compound & space group & case & theory & result \\
\hline
chalcopyrite cadmium silicon phosphide & - & - & r2SCAN & electronic permittivity by r2SCAN 9.60 \\
Ga$_{2}$LiCsSe$_{2}$Cl$_{4}$ & P1, no. 1 & - & HSE06 & formation energy -1.4 eV per atom \\
CuPb$_{4}$Se$_{4}$Br & P3m1, no. 156 & wavelength: 248 & HSE06 with independent particles, at long wavelengths & long-wave refractive index by independent particles on HSE06's bands 3.40; long-wave birefringence by independent particles on HSE06's bands 0.123 \\
Zn$_{5}$Hg$_{3}$Se$_{8}$ & Pm, no. 6 & - & r2SCAN & calculated band gap 0.7 eV \\
trirutile VTa$_{2}$O$_{6}$ & - & temperature: 300, grain: 50, mass of: Ta, mass: 51.0 & Boltzmann equation in r2SCAN+U, with Ta's mass set to 51 & mean width of the phonons, as a share of their frequency, at 300 K by the Boltzmann equation in r2SCAN+U, with one element's mass changed 2.56 %; share of the lattice thermal conductivity that is tunnelling between modes at 300 K by the Boltzmann equation in r2SCAN+U, with one element's mass changed 6.86 %; share of the heat-carrying phonons' scattering that is by four-phonon collisions at 300 K by the Boltzmann equation in r2SCAN+U, with one element's mass changed 9.6 %; free path beyond which half of the heat is carried at 300 K by the Boltzmann equation in r2SCAN+U, with one element's mass changed 34.1 nm \\
Co$_{4}$CaSr$_{3}$N$_{4}$ & Pmmm, no. 47 & - & r2SCAN & shear modulus 53 GPa; Young's modulus 133 GPa \\
TiMn$_{2}$O$_{6}$ & C2/m, no. 12 & - & r2SCAN & lowest optical vibration at Γ 122 cm⁻¹ \\
ZnGa3ON3 & R3m & - & r2SCAN & volume 12 Å³ per atom \\